First-principles data

Cu2GeSTe2 (Imm2) / r2SCAN / density of states within about 0.2 eV of the Fermi level 0.256 states/eV per atom
NiRu3Y2 (R-3m) / WC / density of states within about 0.2 eV of the Fermi level 0.728 states/eV per atom